Computed values

- B2NP in P-4m2: B3LYP calculated smallest valence-to-conduction band gap at the same k-point 2.252 eV
- hexagonal diamond silicon, uniaxial strain ε = +1% along [11-20]: SCC-DFTB (tight binding) calculated smallest valence-to-conduction band gap at the same k-point 1.174 eV [experiment: unstrained Si (phase not stated): smallest direct gap 3.4 eV (4.2 K, at Γ point)]
- rock-salt lithium chloride in Fm-3m: HSE06@PBE calculated smallest valence-to-conduction band gap at the same k-point 7.879 eV [experiment: band gap 9.5 eV (approximate, exciton absorption not clearly separated, optical absorption)]
- trigonal InAlPAs in P3m1, +1.5% equibiaxial strain in (0001): AM05 calculated smallest valence-to-conduction band gap at the same k-point 1.120 eV
- ScInN2 in P-4m2: mBJ calculated smallest valence-to-conduction band gap at the same k-point 2.966 eV
- GeC in R-3m, +2.4% biaxial strain in the (0001) plane: HSE06@PBE calculated smallest valence-to-conduction band gap at the same k-point 2.051 eV
- CuAu-ordered Ga0.5Al0.5As, +2.4% equibiaxial strain in (110): rev-vdW-DF2 calculated smallest valence-to-conduction band gap at the same k-point 0.551 eV
- CdPbSe2 in P-4m2: HSE06@PBE calculated smallest valence-to-conduction band gap at the same k-point 1.628 eV